Computed values

SiMe3Cl adsorbed on α-cristobalite SiO2(101) with 2.4 OSiMe3 and 2.4 OH per nm², coverage 0.61 per nm², intact by HSE06-D3//r2SCAN+rVV10 (remark: not checked against measurements; one of several forms of this termination) → binding energy to the surface (negative if bound) -0.47 eV
NiCp2 adsorbed on hydroxylated anatase TiO2(001), with 4.7 terminal OH per nm², coverage 0.78 per nm², intact by RPBE-D3//r2SCAN+rVV10 (remark: not checked against measurements; the gap nearly closes, so it's sensitive to the cell and method; the real surface's reconstruction is left out) → binding energy to the surface (negative if bound) -0.84 eV
atomic Cl adsorbed on Si-terminated tetragonal MoSi2(112) precovered with 4.8 Si per nm², 1.24 nm² cell by optB88-vdW//rev-vdW-DF2 (remark: the same calculation in rev-vdW-DF2 missed its lab check on clean surfaces; an adsorbed state may be short-lived) → ΔE_ads (negative for stable adsorption) -3.73 eV, ΔE_ads relative to the clean surface (positive = weaker adsorption) 0.04 eV
HCOOH adsorbed on Mo(110) precovered with 5.3 Br per nm², 1.12 nm² cell by optB88-vdW//rev-vdW-DF2 (remark: the same calculation in rev-vdW-DF2 missed its lab check on clean surfaces; the layer rearranges into a higher form than its reference, and a lower one may exist) → ΔE_ads (negative for stable adsorption) -1.04 eV, ΔE_ads relative to the clean surface (positive = weaker adsorption) 0.68 eV
atomic Cl adsorbed on hydroxylated bixbyite Y2O3(111), with 3.1 bridging OH per nm², coverage 0.52 per nm² by r2SCAN+rVV10 (remark: not checked against measurements; the gap nearly closes, so it's sensitive to the cell and method) → binding energy to the surface (negative if bound) -2.43 eV, E_ads (vs. ½ Cl₂) -1.12 eV
WF₆ on hydroxylated monoclinic ZrO₂(1̄11) with 4.5 bridging OH per nm², coverage 0.75 per nm², intact by HSE06-D3//r2SCAN+rVV10 (remark: not checked against measurements; a bond of the surface opens) → binding energy to the surface (negative if bound) -2.88 eV
SiH3(NMe2) adsorbed on Si(100)-(2×1), with one OH and one H on each dimer, and every OH on the same side of the row, coverage 0.85 per nm², intact by RPA+rSE@PBEsol//r2SCAN+rVV10 (remark: not checked against measurements) → binding energy to the surface (negative if bound) -0.65 eV
AlH3(N(CH3)3) adsorbed on Al-terminated RuAl(100) precovered with 14.9 Al per nm², 1.07 nm² cell by optB88-vdW//rev-vdW-DF2 (remark: the same calculation in rev-vdW-DF2 missed its lab check on clean surfaces; a bond is so stretched that an adsorbate may be little more than its pieces; an adsorbed state may be short-lived; the layer is metastable) → ΔE_ads (negative for stable adsorption) -1.10 eV, ΔE_ads relative to the clean surface (positive = weaker adsorption) 0.98 eV
N2 adsorbed on fluorinated monoclinic HfO2(-111), with 18.3 F per nm², coverage 0.76 per nm², intact by ωB97M-V//r2SCAN+rVV10 (remark: not checked against measurements; the surface is metastable, as it has a lower form) → binding energy to the surface (negative if bound) -0.23 eV
O₂(ad) on a Ru(0001) slab preloaded with 1.9 C5H4Et groups per nm², 1.59 nm² cell by r2SCAN+rVV10//rev-vdW-DF2 (remark: the same calculation in rev-vdW-DF2 missed its lab check on clean surfaces; an adsorbed state may be short-lived) → ΔE_ads (negative for stable adsorption) -2.55 eV
HfCl₄ adsorbed on the β-Si₃N₄(0001) surface bearing 6.0 Cl and 6.0 NH groups per nm², coverage 0.67 per nm², intact by RPA@PBEsol//r2SCAN+rVV10 (remark: not checked against measurements) → binding energy to the surface (negative if bound) -0.29 eV
dicobalt hexacarbonyl tert-butylacetylene adsorbed on bare α-Al2O3(0001), coverage 0.73 per nm², intact by HSE06-D3//r2SCAN+rVV10 (remark: not checked against measurements; a bond of the surface opens) → binding energy to the surface (negative if bound) -2.33 eV
SiH₄ adsorbed on fluorinated rutile SnO₂(110) with 4.7 terminal and 4.7 bridging F per nm², coverage 0.78 per nm², intact by r2SCAN+rVV10 (remark: not checked against measurements; depends on the slab's thickness; at best metastable, as a reacted form is lower in r2SCAN+rVV10) → binding energy to the surface (negative if bound) -0.22 eV
NbCl₅/TiN(100), clean surface, coverage 0.86 per nm², intact by vdW-DF2 (remark: the same calculation in r2SCAN+rVV10 missed its lab check) → binding energy to the surface (negative if bound) -4.00 eV